{"formula": "AgAuZnSiTe₄", "sg": "No. 82", "xc": "HSE06", "volume [Å3/atom]": 29.8}
{"formula": "NaHSe", "sg": "P4mm", "xc": "optB88-vdW", "frequency of the highest optical mode at Γ in the computed cell [cm⁻¹]": 2263, "E − E(P4/nmm) [meV/atom]": 57.30}
{"formula": "Sb₂Ga₃As₅", "sg": "No. 44", "xc": "revTPSS", "computed minimum vertical band gap [eV]": 1.170}
{"formula": "Zr₄CN", "sg": "No. 65", "xc": "PBEsol", "volume [Å3/atom]": 16.2}